Calculated properties

Q: What does r2SCAN give for the InSn₃Se₄ (110) surface [#123] (film thickness 14.8 Å)?
A: The workfunction is 4.15 eV.

Task: estimate the BEEF-vdW result for the (11-20) surface of VMoC [P3m1] (5.9 Å film).
Answer: workfunction 4.18 eV

Q: What does r2SCAN give for the Ta₇Ir₆ (10-11) surface [#166] (film thickness 8.9 Å)?
A: The workfunction is 4.54 eV.

Q: What does LDA give for the (10-10) surface of Zr2Ga [P63/mmc] (12.5 Å film)?
A: The workfunction is 3.99 eV.

Task: estimate the r2SCAN result for the (11-20) surface of Ti2GaC [R-3m] (6.1 Å film).
Answer: workfunction 3.31 eV

Q: What does AM05 give for the Hf₂Ta₂CN₃ (11-20) surface [#164] (film thickness 7.7 Å)?
A: The workfunction is 3.56 eV.

Q: What does r2SCAN+rVV10 give for the Mg₃NiIn₃Ge₂ (10-10) surface [#189] (film thickness 6.3 Å)?
A: The workfunction is 4.29 eV.

Q: What does AM05 give for a (100) film of Nb2Au (about 8 Å thick, with Ta for the outermost Nb)?
A: The workfunction is 3.33 eV.

Q: What does r2SCAN give for the Cu₄As (110) surface [#87] (film thickness 8.2 Å)?
A: The workfunction is 5.17 eV.

Q: What does HISS+SOC give for the (101) surface of PtCuGa4 [P4/mmm] (13.5 Å film)?
A: The workfunction is 4.35 eV.

Q: What does r2SCAN+rVV10 give for the Y₃Pd₂Zn (10-10) surface [#164] (film thickness 4.3 Å)?
A: The workfunction is 3.08 eV.

Q: What does HSE06 give for the MnNi₃ (100) surface [#139] (film thickness 3.5 Å) (remark: doubtful)?
A: The workfunction is 4.24 eV.

Q: What does PBEsol give for the CoPdNi₂ (11-20) surface [#187] (film thickness 6.4 Å)?
A: The workfunction is 4.69 eV.

Task: estimate the r2SCAN result for the (10-10) surface of CaCuIn [P-62m] (12.7 Å film).
Answer: workfunction 2.83 eV

Task: estimate the r2SCAN result for the Nb₄Au (001) surface [#12] (film thickness 21.7 Å).
Answer: workfunction 3.62 eV

Task: estimate the HSE06 result for the (100) surface of CaTi2Ga4 [I4/mmm] (3.4 Å film).
Answer: workfunction 4.47 eV

Q: What does r2SCAN give for the Ba₈Au₂P (100) surface [#12] (film thickness 13.2 Å)?
A: The workfunction is 2.42 eV.

Q: What does r2SCAN give for the (010) surface of Rh2AgZn3 [Cmmm] (19.0 Å film)?
A: The workfunction is 4.74 eV.

Task: estimate the HSE06 result for the (11-20) surface of Ti4SiC2Sb [P-6m2] (4.7 Å film).
Answer: workfunction 3.68 eV

Task: estimate the HSE06 result for a (001) film of BaSr (about 10 Å thick, with Ca for the outermost Sr) (remark: doubtful: this k-mesh is coarse for a metal).
Answer: workfunction 2.44 eV

Task: estimate the PBEsol result for the (100) surface of GaB2As2Sb [Imm2] (5.3 Å film).
Answer: workfunction 5.13 eV

Q: What does LDA give for a (010) slab of Mg₂NiGa₃ (approximately 8 Å thick, indexed in the ordered unit cell, with Li on the outermost Mg sites)?
A: The workfunction is 3.35 eV.

Q: What does PBEsol give for the (110) surface of Mg4Sc5Al [P4/mmm] (9.9 Å film)?
A: The workfunction is 3.87 eV.

Q: What does r2SCAN give for the WAlO₄ (010) surface [#65] (film thickness 13.3 Å)?
A: The workfunction is 5.19 eV.

Q: What does PBEsol give for the (11-20) surface of Pt2Cu3Al2 [R3m] (5.5 Å film)?
A: The workfunction is 4.52 eV.

Task: estimate the PBEsol result for a (110) slab of BeSnSb₂ (approximately 11 Å thick, indexed in the ordered unit cell, with Bi on the outermost Sb sites).
Answer: workfunction 4.28 eV

Task: estimate the BEEF-vdW result for the Zr₂NiAsP (11-20) surface [#194] (film thickness 3.8 Å).
Answer: workfunction 4.33 eV

Task: estimate the rVV10 result for a sheet of NbW2S3Te3 [Cm] (2 layers) (remark: doubtful).
Answer: workfunction 5.01 eV

Q: What does vdW-DF-cx give for the Mg₄NiAu₂ (10-10) surface [#166] (film thickness 5.2 Å)?
A: The workfunction is 3.35 eV.

Q: What does HSE06 give for a (10-11) film of Mn3Sn2 (about 9 Å thick, with Si for the outermost Sn) (remark: doubtful: the result may owe much to the strain of another method's geometry)?
A: The workfunction is 4.43 eV.

Task: estimate the PBEsol result for the TaZn₃ (0001) surface [#194] (film thickness 15.5 Å).
Answer: workfunction 4.29 eV

Task: estimate the HSE06 result for a (100) slab of PdAu (thickness ≈ 9 Å, indexed as {0001} in the underlying hexagonal cell).
Answer: workfunction 5.29 eV